Formula  Space group  System  Theory  Result
Mo2Te3  P21/m  -  rev-vdW-DF2  heat of formation -0.14 eV atom⁻¹
Ca5Ir2ICl  I4/mcm  face: (0 0 1)  r2SCAN meta-GGA  area fraction of {001} facets in the Wulff shape 47 %
RbSr3Cu11AuO16  Cm  -  HSE06 hybrid DFT  net spin moment 0.03 μ_B/atom
Cu2W4O13  P-1  -  r2SCAN meta-GGA  incompressibility 45 GPa